compound & symmetry & case & method & remark & specific surface energy [J/m2] & expt. \\
\hline
cubic CoCu$_{2}$ & Fm$\bar{3}$m, cubic & (111) slab, film thickness 9.6 Å & MEAM (force field) & doubtful: the cells may differ in a second way, such as a distortion that only some of them made, so their differences needn't come from the stated change & 0.37 & - \\
hexagonal Gd$_{2}$O$_{3}$ & P$\bar{3}$m1, trigonal & (0001) slab, film thickness 5.8 Å & DFT (PBE) & doubtful: it includes the strain energy of another functional's geometry & 0.64 & - \\
alpha-Ti & P6$_{3}$/mmc, hexagonal & (0001) slab, film thickness 15.8 Å & optB88-vdW & doubtful: it includes the strain energy of another functional's geometry & 2.13 & Ti (P63/mmc): mean surface energy = 1.7 J/m² \\
rocksalt ScN & - & (001) slab, film thickness 4.5 Å & rev-vdW-DF2 & doubtful: it includes the strain energy of another functional's geometry & 1.47 & - \\
CdSiN2 & R3m & (11-20) surface, 4.7 Å film & DFT (PBEsol) & - & 0.91 & - \\
PtNiGeSi & Pmn21 & (100) surface, 7.0 Å film & DFT (PBE) & doubtful: it includes the strain energy of another functional's geometry & 1.37 & - \\
tetragonal Co$_{2}$NiSi$_{6}$ & I4/mmm, tetragonal & (100) slab, film thickness 7.6 Å & DFT (PBE) & doubtful: the cells may differ in a second way, such as a distortion that only some of them made, so their differences needn't come from the stated change & 1.58 & - \\
rhombohedral NbSiC$_{2}$ & R3m, rhombohedral & (11$\bar{2}$0) slab, film thickness 9.6 Å & PET-OMAD-S (machine-learned potential) & - & 1.94 & - \\
tetragonal ordered Zr$_{0.5}$Ti$_{0.5}$N & P4/mmm, tetragonal & (110) slab, film thickness 8.8 Å & DFT (PBE) & doubtful: it includes the strain energy of another functional's geometry & 1.20 & - \\
rhombohedral Ca$_{2}$P & R$\bar{3}$m, rhombohedral & (11$\bar{2}$0) slab, film thickness 10.4 Å & PET-MAD-S 1.6 (machine-learned potential) & - & 0.82 & - \\
Au & Fm-3m & (001) surface, 6.2 Å film & MACE-MPA-0 (machine-learned potential) & - & 0.87 & Au (Fm-3m): mean surface energy = 1.41 J/m² (near melting point) \\
orthorhombic MgZn$_{2}$O$_{3}$ & Cmc2$_{1}$, orthorhombic & (100) slab, film thickness 4.9 Å & rigid-ion Morse (force field) & - & 1.28 & - \\
In3As2Sb & P3m1 & (11-20) surface, 8.8 Å film & PBE+D3 & doubtful: it includes the strain energy of another functional's geometry & 0.52 & - \\
trigonal Ga$_{2}$AlAs$_{3}$ & P3m1, trigonal & (11$\bar{2}$0) slab, film thickness 10.0 Å & r2SCAN meta-GGA & - & 0.77 & - \\
galena (PbS) & Fm-3m & (001) surface, 15.1 Å film & r²SCAN+rVV10 & - & 0.39 & - \\
sinoite (Si$_{2}$N$_{2}$O) & - & (010) slab, film thickness 11.1 Å & DFT-LDA & doubtful: it includes the strain energy of another functional's geometry & 2.44 & - \\
rhombohedral WTiC$_{2}$ & R$\bar{3}$m, rhombohedral & (10$\bar{1}$0) slab, film thickness 4.4 Å & MACE-MPA-0 (machine-learned potential) & - & 3.35 & - \\
TaNb3C4 & R-3m & (11-20) surface, 6.3 Å film & DFT (PBEsol) & - & 3.46 & - \\
Ag3Sn & Pmmn & (100) surface, 7.2 Å film & DFT (PBEsol) & - & 0.80 & - \\
cubic Nb$_{4}$AlTe$_{8}$ & F$\bar{4}$3m, cubic & (001) slab, film thickness 16.9 Å & RPBE & doubtful: it includes the strain energy of another functional's geometry & 0.12 & - \\
tetragonal CoAl$_{6}$ & I4/mmm, tetragonal & (100) slab, film thickness 5.6 Å & EAM (force field) & - & 1.14 & - \\
orthorhombic Zr$_{2}$PtNi & Amm2, orthorhombic & (010) slab, film thickness 5.1 Å & vdW-DF-cx & doubtful: it includes the strain energy of another functional's geometry & 2.31 & - \\
tetragonal WAs & I4$_{1}$md, tetragonal & (110) slab, film thickness 7.1 Å & AM05 & doubtful: it includes the strain energy of another functional's geometry & 1.50 & - \\
monoclinic ordered PbS$_{0.5}$Se$_{0.5}$ & C2/m, monoclinic & (010) slab, film thickness 6.3 Å & PET-OMAD-S (machine-learned potential) & - & 0.62 & - \\
tetragonal CoSn$_{2}$ & I4/mcm, tetragonal & (101) slab, film thickness 10.2 Å & PET-OMat-S (machine-learned potential) & - & 0.71 & - \\
cubic Pt$_{3}$Hg & Pm$\bar{3}$m, cubic & (111) slab, film thickness 6.9 Å & WC & doubtful: it includes the strain energy of another functional's geometry & 1.32 & - \\
tetragonal LuNi$_{2}$B$_{2}$C & I4/mmm, tetragonal & (100) slab, film thickness 6.9 Å & SevenNet-l3i5 (machine-learned potential) & - & 1.83 & - \\
trigonal Zn$_{3}$S$_{2}$Se & P3m1, trigonal & (11$\bar{2}$0) slab, film thickness 3.9 Å & PBE+D3(BJ) & doubtful: it includes the strain energy of another functional's geometry & 0.51 & - \\
monoclinic ordered AlP$_{0.25}$As$_{0.5}$Sb$_{0.25}$ & Cm, monoclinic & (010) slab, film thickness 8.1 Å & DFT-LDA & doubtful: it includes the strain energy of another functional's geometry & 0.81 & - \\
orthorhombic CrNiTe$_{2}$ & Imm2, orthorhombic & (010) slab, film thickness 17.1 Å & DFT (PBE) & - & 0.66 & - \\
anatase (TiO$_{2}$) & - & (100) slab, film thickness 7.5 Å & DFT (PBEsol) & - & 0.64 & TiO2 (anatase, I41/amd): mean surface energy = 0.74 J/m² (anhydrous surface) \\
monoclinic ZrO2 & P21/c & (001) surface, 10.4 Å film & DFT-LDA & doubtful: it includes the strain energy of another functional's geometry & 1.84 & ZrO2 (monoclinic, P21/c): mean surface energy = 2.9 J/m² (surface enthalpy, hydrated surface, averaged over facets, calorimetry on nanoparticles) \\